First-principles data

Calculations on Hf(MeCp)2Me(OMe) adsorbed on bare Co(0001) (adsorbed as the whole molecule, 0.68 per square nanometre) with r2SCAN+rVV10 (remark: at best metastable, as a reacted form is lower in r2SCAN+rVV10) yield a net Bader charge of the adsorbate of 0.11 e, a Φ(with adsorbate) − Φ(without adsorbate) of -1.68 eV and a magnitude of the net Hirshfeld spin moment on the adsorbate of 0.09 μB.
Calculations on MnCp2 adsorbed on α-cristobalite SiO2(101) with 4.9 single silanols per nm² (adsorbed as the whole molecule, 0.61 per square nanometre) with r2SCAN+rVV10 yield a net Bader charge of the adsorbate of 0.06 e, a ΔE_vac on adsorption of -0.07 eV and a magnitude of the net Hirshfeld spin moment on the adsorbate of 4.92 μB.
Calculations on Cu(111) with adsorbed CH₃C(O)CHC(CH₂)O with rev-vdW-DF2 yield a net Bader charge of the adsorbate of -0.98 e, an adsorption-induced work function shift Δφ for a surface area of 0.9 nm² per adsorbate of -0.57 eV and a highest unscaled harmonic adsorbate frequency ω_max of 3116 1/cm.
Calculations on CH₄(ads) on clean Rh(111) (adsorbed as the whole molecule, 1.01 per square nanometre) with r2SCAN+rVV10 yield a net Bader charge of the adsorbate of -0.01 e and a Φ(with adsorbate) − Φ(without adsorbate) of -0.23 eV.
Calculations on CHF₃ adsorbed on Ru(0001) bearing a monolayer H overlayer in fcc hollows (adsorbed as the whole molecule, 0.99 per square nanometre) with r2SCAN+rVV10 yield a net Bader charge of the adsorbate of -0.03 e and a Φ(with adsorbate) − Φ(without adsorbate) of 0.26 eV.
Calculations on Ir(211) with adsorbed Ir(CH₂CHCH₂)₂ with rev-vdW-DF2 yield a net Bader charge of the adsorbate of -0.11 e, an adsorption-induced work function shift Δφ for a surface area of 1.09 nm² per adsorbate of -0.91 eV and a highest unscaled harmonic adsorbate frequency ω_max of 3077 1/cm.
Calculations on Mo(cyclo[CCHCHCHCHCH])(C6H6) adsorbed on Si-terminated Mo5Si3(110) with rev-vdW-DF2 yield a net Bader charge of the adsorbate of -0.11 e, an adsorption-induced work function shift Δφ for a surface area of 1.68 nm² per adsorbate of -1.01 eV and a highest unscaled harmonic adsorbate frequency ω_max of 3117 1/cm.
With rev-vdW-DF2, we obtain for SiH₂OC(CH₃)(CHC(CH₃)(O)) adsorbed at the Ni/Si-terminated (111) face of NiSi a net Bader charge of the adsorbate of -2.39 e, an adsorption-induced work function shift Δφ for a surface area of 1.16 nm² per adsorbate of -0.16 eV and a highest unscaled harmonic adsorbate frequency ω_max of 3059 1/cm.
With rev-vdW-DF2, we obtain for AlCl₄ adsorbed on an aluminum-terminated γ-TiAl(110) slab a net Bader charge of the adsorbate of -2.06 e, an adsorption-induced work function shift Δφ for a surface area of 1.37 nm² per adsorbate of 0.58 eV and a highest unscaled harmonic adsorbate frequency ω_max of 297 1/cm.
With r2SCAN+rVV10, we obtain for SiH₄/β-Si₃N₄(0001) with 6.0 NH₂ and 6.0 NH per nm² (adsorbed as the whole molecule, 0.67 per square nanometre) a net Bader charge of the adsorbate of -0.02 e and a ΔE_vac on adsorption of 0.20 eV.
With r2SCAN+rVV10, we obtain for SiF2 adsorbed on amorphous HfO2 with 6.7 OH per nm² (coverage 0.84 per nm², intact) (remark: one small patch, and a learned potential made the glass) a net Bader charge of the adsorbate of -0.01 e and a ΔE_vac on adsorption of 0.85 eV.
With r2SCAN+rVV10, we obtain for SiMe2(NMe2)2 adsorbed on bare W(110) (adsorbed as the whole molecule, 0.88 per square nanometre) (remark: at best metastable, as a reacted form is lower in r2SCAN+rVV10) a net Bader charge of the adsorbate of -0.10 e and a Φ(with adsorbate) − Φ(without adsorbate) of -1.89 eV.